First-principles data

Q: What does r2SCAN+rVV10 give for orthorhombic Zn2PN3(100) with a cubic ZnS(110) overlayer?
A: The W_sep is 0.677 J m⁻², the shortest distance across the interface is 1.99 angstrom and the interface dipole barrier is 1.10 eV.